Simulation summary

DFT (PBE) predicts that PdPtSi (space group P-62m) has a mean atomic volume of 15 Å³/atom.
DFT (PBE) gives CaNi$_{2}$Rh$_{3}$ (space group P6/mmm) a formation enthalpy of -0.1 eV/atom.
r2SCAN+U gives Cr$_{4}$B$_{6}$O$_{15}$ (space group R3) a mass density of 3.21 g/cm^3 and a signed distance to the hull of all other phases (positive above) of 28 meV per atom.
hybrid DFT (HSE06) gives Li$_{6}$BeON$_{2}$ (space group R-3m) a total magnetic moment per atom of 0.0 μB per atom.
DFT (r2SCAN) gives NaCrF$_{4}$ (space group P2$_{1}$/c) a mean atomic volume of 12 Å³/atom.
G0W0 with the Bethe-Salpeter equation (from r2SCAN) predicts that ordered CsSr$_{0.5}$Ca$_{0.5}$H$_{3}$ (space group Fm-3m) has a theoretical optical band gap (G0W0-BSE) of 5.01 eV, a lowest direct exciton energy (G0W0+BSE) of 5.01 eV and a theoretical exciton binding energy included in the optical gap of 0.63 eV.
DFT (PBE) gives BaWO4 (space group I41/amd) a formation enthalpy of -2.7 eV/atom. In experiments on BaWO4 (I41/a), the formation enthalpy is -1703 kJ/mol (298 K).
DFT (r2SCAN) gives MnCuGe (space group F-43m) a mass density of 6.74 g/cm^3, a cohesive energy of 3.75 eV/atom and a total density of states (TDOS) at E$_{F}$ of 0.221 per eV per atom.